Within OFR2, an ultrathin sheet of NbWMoSe6 (Cm, no. 8) (1 monolayer) (remark: doubtful: it includes the strain energy of another functional's geometry) is found to have a ΔHf of -0.7 eV atom⁻¹.
Within LDA, a neutral Ti interstitial in HfTiN (P3m1) (27-atom cell) is found to have a density of states within about 0.4 eV of the Fermi energy of 0.596 states/eV per atom.
Within HSE06, an AuZn5(10-10) slab (P-62m, no. 189) (film 12.4 angstroms in thickness) is found to have a computed band gap of 0.0 eV.
Within r²SCAN, the (100) surface of In5GaAs2Sb4 (C2) (6.7 Å film) is found to have a surface energy γ of 0.5 J m-2.
Within PBEsol, Li substituting for Na in juangodoyite Na2CuC2O6 (P21/c) (1 in 8) is found to have a total spin magnetic moment of the cell of 4 μ_B and a maximum spin magnetic moment on a single atom of 0.590 μ_B.
The (0001) surface of Fe6ZrGe4 (R-3m) (19.7 Å film) was studied in r²SCAN (remark: not the ground state), where its workfunction equals 5.1 eV.
A (100)-oriented film of CaPdBi (~11 Å thick, indexed on the ordered crystal's axes, outermost Bi replaced by Sb) was studied in r²SCAN, where its density of states within about 0.2 eV of the Fermi energy equals 0.419 states/eV per atom.
A neutral Mg-on-Zn antisite in MgPd2Zn (I4/mmm) (32-atom cell) was studied in HSE06, where its density of states within about 0.4 eV of the Fermi energy equals 0.215 states/eV per atom.
a Ba2Pd6GaAl(11-20) slab (R-3, no. 148) (film 10.0 angstroms in thickness) was studied in HSE06 (remark: doubtful: it includes the strain energy of another functional's geometry), where its surface energy γ equals 1.0 J m-2.
Within mBEEF, substitutional Se on the As site (Se_{As}) (site 3 of 3) in Al5BN3As3 (P3m1, no. 156) (sublattice concentration 1/12) is found to have a density of states within about 0.4 eV of the Fermi energy of 0.093 states/eV per atom.
Substitutional Cl on the O site (Cl_{O}) in Sr4IrO6 (R-3c, no. 167) (Cl doping level: 4.17%) was studied in r²SCAN (remark: doubtful: the cells may differ in a second way, such as a distortion that only some of them made, so their differences needn't come from the stated change), where its computed HOMO-LUMO gap equals 0.154 eV.
Within r²SCAN, a neutral Hg vacancy (V_{Hg}) (next to 1 Se and 3 Te) in Hg2ZnSeTe2 (P3m1, no. 156) (relative to the pure elements, supercell of 24 atoms) (remark: doubtful) is found to have a formation energy E_f of 1.2 eV.